Q: What does r2SCAN give for LaCoIn5 (space group P4/mmm)?
A: The average vibrational frequency of the lanthanum atoms is 121 cm⁻¹, the average vibrational frequency of the cobalt atoms is 156 cm⁻¹ and the average vibrational frequency of the indium atoms is 100 cm⁻¹.

Task: estimate the r2SCAN + SOC result for holes in the valence band of Al$_{2}$Mg$_{2}$Se$_{3}$Te$_{2}$ (space group P-3m1).
Answer: peak thermoelectric power factor per relaxation time at 300 K for a thermopower magnitude of 100 μV/K or more 4.7 ×10¹⁰ W/(m K² s)

Measurements on FePd3 (Pm-3m) find a saturation moment per atom of 1 μB (Cu3Au type, approximate value).
Task: estimate the r2SCAN result for L12 FePd$_{3}$ (space group Pm-3m).
Answer: magnetisation μ$_{0M}$ 0.90 T and degree of spin polarisation at the Fermi energy -48 %

Q: What does r2SCAN + SOC give for AgGaMg$_{2}$Te$_{4}$ (space group I-42m)?
A: The intrinsic σ/τ along the a axis at 900 K is 0.00037 ×10¹⁸ per Ω m s and the ratio of c-axis electrical conductivity to relaxation time at 900 K without doping is 0.00029 ×10¹⁸ per Ω m s.

Q: What does r2SCAN give for BaCu$_{2}$F$_{8}$ (space group C2)?
A: The average vibrational frequency of the barium atoms is 86 cm⁻¹, the average vibrational frequency of the copper atoms is 291 cm⁻¹ and the average vibrational frequency of the fluorine atoms is 295 cm⁻¹.

Q: What does r2SCAN give for La$_{4}$O$_{4}$S$_{3}$ (space group Amm2) (at 600 K)?
A: The median speed of heat-carrying phonons along the highest-κ direction is 1.9 km s⁻¹ and the median lifetime of the phonons responsible for heat conduction along the easiest heat-flow direction is 4.4 ps.

Q: What does r2SCAN give for Mg2B24C (space group P-4n2)?
A: The powder SHG coefficient is 4.56 pm/V, the maximum second-order NLO coefficient d for co-polarized fundamental and SH waves is 6.23 pm/V and the Miller's rule coefficient Δ is 0.014 pm/V.

Q: What does r2SCAN+rVV10 and r2SCAN give for HgMgTe$_{2}$ (space group P-4m2)?
A: The max. thickness-shear k² is 0.7 %, the highest transverse thin-film piezoelectric coefficient e$_{31}$,f is 0.16 C/m² and the energy-harvesting figure of merit FOM_max is 0.25 GPa.